According to DFT (r2SCAN), VCrAlC [P-3m1] has a number of electrons in occupied 3d states per V atom of 3.9, a DOS-weighted average of E − EF over occupied V 3d states of -2.57 eV, a number of electrons in occupied 3d states per Cr atom of 5.1, a DOS-weighted average of E − EF over occupied Cr 3d states of -2.58 eV, a number of electrons in occupied 3p states per Al atom of 2.3 and a DOS-weighted average of E − EF over occupied Al 3p states of -3.56 eV.
According to DFT (r2SCAN), Mg₁₄CuBi [P-6m2] has a reflectivity (450 nm) of 85 %, a reflectivity (550 nm) of 85 %, a reflectivity (633 nm) of 85 % and a reflectivity (650 nm) of 84 %.
According to r²SCAN+rVV10, C₂₄H₃₀Ho₂O₁₈P₆ [P-1] has a C44 of 13.7 GPa, a C55 of 8.8 GPa, a C66 of 8.2 GPa, a C14 of -0.3 GPa, a C15 of 4.1 GPa and a C16 of -1.2 GPa.
At the r²SCAN+U level, Ba2VO(PO4)2 [C2/c] shows an electron DOS effective mass of 12 m0, an electron effective density of states (Nc) at room temperature of 1.1e+21 cm^-3, an energy offset of the next same-spin conduction band of 0.00 eV, an absolute energy difference between the majority- and minority-spin conduction band edges of 0.72 eV, a valence-band hole effective mass of 21 m0 and a m*_DOS,h of 12 m0.